crystal  space group  case  method  remark  result
B1-phase GaN with Li occupying 12.5% and Hf occupying 25% of cation sites  -  stress-free, Ga30Hf12Li6N48 SQS supercell, one configuration  r²SCAN+rVV10  not checked against measurements  lattice constant a 4.370 Å
zinc-blende-type Al0.75Sc0.25N alloyed with Zn and Hf at cation fractions of 2.08% and 2.08%, respectively  -  stress-free, Al34Sc12HfZnN48 SQS supercell, one configuration  LDA  not checked against measurements  lattice constant a 4.472 Å
perovskite BaTiO3 with 1 In for Ti and 1 interstitial H in 8 formula units  -  lowest arrangement found, stress-free, space group P1, pseudocubic axes a ≤ b ≤ c  LDA  not checked against measurements  lattice constant a 3.958 Å; lattice constant b 3.995 Å; lattice constant c 4.024 Å; volume per formula unit 63.62 Å³; mean bond angle at the anions that join octahedra 173.4 degrees; largest deviation of a cell angle from 90° 0.4 degrees
Sc-doped layered hexagonal Zn0.67Mg0.33O with charge-compensating cation vacancies (Sc on 12.5%, vacancies on 6.25% of cation sites), layers held flat  -  stress-free, Zn23Mg16Sc6O48 SQS supercell, one configuration  r²SCAN  not checked against measurements  lattice constant a 3.495 Å; lattice constant c 4.344 Å
Sc/H co-substituted polar orthorhombic Hf0.5Zr0.5O2, Sc at 6.25% of the cation sublattice and H at 3.12% of the anion sublattice  -  stress-free, Hf15Zr15Sc2O62H2 SQS supercell, one configuration  r²SCAN+rVV10  not checked against measurements  lattice constant a 5.240 Å; lattice constant b 5.035 Å; lattice constant c 5.066 Å
layered hexagonal (held flat) AlN with Si on 6.25% of the cation sites and compensating vacancies on 2.08% of the cation sites  -  clamped to the wurtzite phase's (0001) plane at -1% biaxial strain, one quasi-random Al44Si3N48 cell  r²SCAN  not checked against measurements  lattice constant a 3.067 Å; lattice constant c 4.516 Å
layered hexagonal (held flat) Al0.75Sc0.25N with Ca on 2.08% of the cation sites and O on 2.08% of the anion sites  -  stress-free, one quasi-random Al35Sc12CaN47O cell  r²SCAN+rVV10  not checked against measurements  lattice constant a 3.406 Å; lattice constant c 4.268 Å
rock salt Zn0.67Mg0.33O with S on 8.33% of the anion sites  -  stress-free, one quasi-random Zn32Mg16O44S4 cell  LDA  not checked against measurements  lattice constant a 4.279 Å
Y-doped layered hexagonal Al0.67Sc0.33N (16.7% of cation sites, layers held flat)  -  in-plane lattice fixed to that of wurtzite (0001) at -2% biaxial strain, one Al24Sc16Y8N48 special quasirandom structure  r²SCAN+rVV10  not checked against measurements  lattice constant a 3.336 Å; lattice constant c 4.660 Å
rutile TiO2 with 2 Ti replaced by Ga and 1 oxygen vacancy in a supercell of 8 formula units  -  RuO2-clamped (110) epitaxial film, most stable arrangement identified, space group P1, ideal rutile axis convention with a ≤ b  LDA  not checked against measurements; for one orientation of the dopants; the film keeps a shear from its dopants' order  lattice constant a 4.453 Å; lattice constant b 4.463 Å; lattice constant c 3.078 Å
CaTiO3 (perovskite, 8 f.u.) with 1 Mg-for-Ti and 1 W-for-Ti substitutions  -  lowest-energy config. found, stress = 0, SG P1, pseudocubic a ≤ b ≤ c  PBEsol  not checked against measurements  lattice constant a 3.810 Å; lattice constant b 3.824 Å; lattice constant c 3.830 Å; volume per formula unit 55.80 Å³; mean bond angle at the anions that join octahedra 152.8 degrees; largest deviation of a cell angle from 90° 1.3 degrees
Al0.75Sc0.25N:Ti,C (rock salt, Ti cation fraction 8.33%, C anion fraction 8.33%)  -  stress-free, Al32Sc12Ti4C4N44 SQS supercell, one configuration  PBEsol  not checked against measurements  lattice constant a 4.200 Å
zinc and zirconium co-doped AlN, hexagonal BN-like polymorph with planarity enforced, 16.7% and 16.7% of cation sites respectively  -  in-plane lattice fixed to that of wurtzite (0001) at -3% biaxial strain, one Al32Zn8Zr8N48 special quasirandom structure  r²SCAN  not checked against measurements  lattice constant a 3.128 Å; lattice constant c 5.148 Å
AlN in the zinc blende structure with magnesium occupying 18.8% of the cation sites and compensating vacancies at 6.25% of the nitrogen sites  -  stress-free, Al39Mg9N45 SQS supercell, one configuration  r²SCAN+rVV10  not checked against measurements  lattice constant a 4.451 Å
vacancy-compensated Y-doped Pca2₁ HfO2, Y on 12.5% of cation sites and vacancies on 3.12% of O sites  -  (001) film, -2% biaxial strain, one Hf28Y4O62 SQS  r²SCAN  not checked against measurements  lattice constant a 5.156 Å; lattice constant b 4.967 Å; lattice constant c 5.190 Å
zinc and hafnium co-doped Al0.67Sc0.33N, hexagonal BN-like polymorph with planarity enforced, 2.08% and 2.08% of cation sites respectively  -  stress-free, Al30Sc16HfZnN48 SQS supercell, one configuration  PBEsol  not checked against measurements  lattice constant a 3.444 Å; lattice constant c 4.295 Å
magnesium and germanium co-doped AlN, hexagonal BN-like polymorph with planarity enforced, 8.33% and 8.33% of cation sites respectively  -  stress-free, Al40Mg4Ge4N48 SQS supercell, one configuration  PBEsol  not checked against measurements  lattice constant a 3.322 Å; lattice constant c 4.186 Å
zinc-blende-type GaN alloyed with Sr and Ti at cation fractions of 25% and 25%, respectively  -  stress-free, Ga24Sr12Ti12N48 SQS supercell, one configuration  r²SCAN  not checked against measurements  lattice constant a 4.789 Å
Ruddlesden–Popper (RP) compound Sr4Zr3O10  -  P21/c film, (001) orientation, biaxial strain of +2%, a ≤ b along the ideal Ruddlesden-Popper axes  PBEsol  not checked against measurements; the Ruddlesden-Popper cell can't hold tilts that may lower it  lattice constant a 4.182 Å; lattice constant b 4.182 Å; lattice constant c 28.517 Å; volume per formula unit 249.38 Å³; mean bond angle at the anions that join octahedra 157.5 degrees; largest deviation of a cell angle from 90° 0.3 degrees
magnesium and tin co-doped AlN, hexagonal BN-like polymorph with planarity enforced, 8.33% and 8.33% of cation sites respectively  -  stress-free, Al40Mg4Sn4N48 SQS supercell, one configuration  r²SCAN+rVV10  not checked against measurements  lattice constant a 3.339 Å; lattice constant c 4.244 Å
tetragonal CaCu9Cd2  P4/mbm  -  r²SCAN  -  lattice constant a 8.313 Å; lattice constant c 5.009 Å
calcium and titanium co-doped AlN, hexagonal BN-like polymorph with planarity enforced, 16.7% and 16.7% of cation sites respectively  -  in-plane lattice fixed to that of wurtzite (0001) at -2% biaxial strain, one Al32Ca8Ti8N48 special quasirandom structure  r²SCAN  not checked against measurements  lattice constant a 3.189 Å; lattice constant c 4.701 Å
CaTiO3 (perovskite, 8 f.u.) with 1 Zn-for-Ti and 2 Ta-for-Ti substitutions  -  lowest-energy config. found, stress = 0, SG P1, pseudocubic a ≤ b ≤ c  PBEsol  not checked against measurements  lattice constant a 3.828 Å; lattice constant b 3.844 Å; lattice constant c 3.858 Å; volume per formula unit 56.76 Å³; mean bond angle at the anions that join octahedra 151.6 degrees; largest deviation of a cell angle from 90° 1.5 degrees
CaO in the rock-salt structure with Ba occupying 2 of the 16 Ca sites in the cell  -  one quasi-random cell, stress-free, space group Fmmm, pseudocubic axes a ≤ b ≤ c  LDA  not checked against measurements  lattice constant a 4.812 Å; lattice constant b 4.812 Å; lattice constant c 4.816 Å; volume per formula unit 27.88 Å³; largest deviation of a cell angle from 90° 0.4 degrees